Compound	Case	Method	Remark	Quadrupole coupling C_Q of ¹⁷O [MHz]
low-density non-crystalline InGaZnO$_4$ (mass density 5.53 g/cm³)	O atom (bonded to 1 In, 1 Ga and 1 Zn; 3.60 Å from the defect) at an O vacancy holding two H (charge +2; as one H on metal and a hydroxyl; the missing O was bonded to 1 Ga and 2 Zn; nearest metals Ga at 2.1 Å, Zn at 2.2 Å, Zn at 2.5 Å, Zn at 3.3 Å and Ga at 3.9 Å)	LAK on r2SCAN geometries	such values missed their lab check; a learned potential made the glass	5.14